DFT results

Calculations on the (110) surface of CaZnIn₄ in #63 (4.3-Å-thick slab) with HISS (remark: doubtful: it includes the strain energy of another functional's geometry) yield an E_surf of 0.61 J/m².
With HSE06 hybrid DFT, we obtain for the (010) surface of SrZn₂InGa in #44 (8.7-Å-thick slab) (remark: doubtful: it includes the strain energy of another functional's geometry) an E_surf of 0.84 J/m².
With r2SCAN+D4, we obtain for the (11-20) surface of MgCd3SeTe3 in P3m1 (11.3 Å film) (remark: doubtful: it includes the strain energy of another functional's geometry) an E_surf of 0.34 J/m².
With DFT (PBEsol), we obtain for the (110) surface of CaIn₂SnBi₂ in #26 (4.2-Å-thick slab) an E_surf of 0.46 J/m².
Calculations on the (010) surface of ScBi₂S₄Cl in #12 (5.9-Å-thick slab) with r2SCAN+D3(BJ)-ATM (remark: doubtful: it includes the strain energy of another functional's geometry) yield an E_surf of 0.89 J/m².
With HSE06 hybrid DFT, we obtain for the (100) surface of Ti₃GaC in #127 (5.8-Å-thick slab) (remark: doubtful: it includes the strain energy of another functional's geometry) an E_surf of 2.41 J/m².
Calculations on the (010) surface of AgCu2AuSn2 in Cmcm (6.3 Å film) with HSE06 hybrid DFT (remark: doubtful: it includes the strain energy of another functional's geometry) yield an E_surf of 0.52 J/m².
With r2SCAN+rVV10, we obtain for the (001) surface of Tl₃ClBr₂ in #71 (13.7-Å-thick slab) an E_surf of 0.24 J/m².
With HISS, we obtain for the (001) surface of MgTi₄N₅ in #71 (14.9-Å-thick slab) (remark: doubtful: it includes the strain energy of another functional's geometry) an E_surf of 3.30 J/m².
Calculations on the (0001) surface of Cr₃N₂ in #167 (4.7-Å-thick slab) with DFT-LDA (remark: doubtful: it includes the strain energy of another functional's geometry) yield an E_surf of 2.44 J/m².
With HSE06 hybrid DFT, we obtain for the (110) surface of Ir5CoAl4 in P4/mmm (8.4 Å film) (remark: doubtful: it includes the strain energy of another functional's geometry) an E_surf of 2.51 J/m².
With HSEsol, we obtain for the (100) surface of Pd₅Ag₄ in #139 (16.8-Å-thick slab) (remark: doubtful: it includes the strain energy of another functional's geometry) an E_surf of 1.64 J/m².
With HSE06 hybrid DFT, we obtain for the (101̄1) surface of YScO₃ in #148 (18.2-Å-thick slab) an E_surf of 1.74 J/m².
With rMS-RPBEl, we obtain for the (010) surface of AgCdGaTe₃ in #8 (4.4-Å-thick slab) (remark: doubtful: it includes the strain energy of another functional's geometry) an E_surf of 0.10 J/m².
With PET-OMat-S (machine-learned potential), we obtain for the (100) surface of VCr7 in I4/mmm (10.0 Å film) an E_surf of 3.17 J/m².
Calculations on the (101̄1) surface of Fe₄Ni in #166 (6.3-Å-thick slab) with DFT (PBEsol) yield an E_surf of 3.07 J/m².
With HSE06 hybrid DFT, we obtain for the (112̄0) surface of ZrNbAlC in #164 (8.0-Å-thick slab) (remark: doubtful: it includes the strain energy of another functional's geometry) an E_surf of 2.43 J/m².
Calculations on the (010) surface of Cs2PbSn2Te4 in C2/m (8.8 Å film) with PBEsol+D3 (remark: doubtful: it includes the strain energy of another functional's geometry) yield an E_surf of 0.41 J/m².
With HSE12s, we obtain for the (010) surface of WPt5 in Cmmm (11.7 Å film) (remark: doubtful: it includes the strain energy of another functional's geometry) an E_surf of 1.73 J/m².
With r2SCAN meta-GGA, we obtain for the (0001) surface of In8GaSn6 in R-3 (12.7 Å film) (remark: doubtful: it includes the strain energy of another functional's geometry) an E_surf of 0.30 J/m².
Calculations on the (110) surface of Ta₃Pt₄ in #139 (11.9-Å-thick slab) with optPBE-vdW (remark: doubtful: it includes the strain energy of another functional's geometry) yield an E_surf of 1.93 J/m².
With r2SCAN+SOC, we obtain for the (001) surface of Cu₂Ge in #129 (11.9-Å-thick slab) an E_surf of 0.93 J/m².
Calculations on the (10-10) surface of LaIr in P63/mmc (7.7 Å film) with r2SCAN meta-GGA yield an E_surf of 0.97 J/m².
Calculations on the (010) surface of Li₃AlGa₂O₆ in #8 (9.2-Å-thick slab) with DFT (PBEsol) yield an E_surf of 0.80 J/m².